First-principles data

| Compound | Space group | System | Functional | Remark | Work function Φ [eV] |
|---|---|---|---|---|---|
| CoCu(11-20) surface | R-3m | film 5.0 angstroms in thickness | r2SCAN+rVV10 | - | 4.53 |
| ordered Sr0.5Ca0.5Sn3(0001) surface | R-3m | film 10.9 angstroms in thickness | N12 | - | 2.87 |
| MgTaIrZn(110) surface | F-43m | film 4.4 angstroms in thickness | r²SCAN | doubtful | 4.06 |
| HfTiSi4 | F222 | (110) surface, 8.4 Å film | rVV10 | - | 4.34 |
| HfZr2Cu(110) surface | P4/mmm | film 11.1 angstroms in thickness | HSE | - | 3.80 |
| YRe4Si2(001) surface | P42/mnm | film 4.1 angstroms in thickness | SG4 | - | 4.27 |
| Zr2TiGe2(100) surface | P4/mbm | film 10.4 angstroms in thickness | OFR2 | - | 3.50 |
| ordered CaGa1.5Al0.5 | - | (010)-oriented film, about 9 Å thick, orientation given in the ordered crystal's axes, with indium in place of the outermost aluminum | r²SCAN | - | 3.76 |
| Ti3Pd4In2 | P-3m1 | (10-10) surface, 7.7 Å film | LDA+SOC | - | 4.54 |
| Fe3As(111) surface | Pm-3m | film 4.1 angstroms in thickness | r2SCAN+rVV10 | doubtful | 4.53 |
| Hf2TiS2Se4 | - | Bi substituting for S in a sheet, 1 in 6 | GGA-PBEsol | doubtful | 5.26 |
| ordered Hf0.5Ti0.5B2(100) surface | I-4m2 | film 8.0 angstroms in thickness | SCAN | - | 4.67 |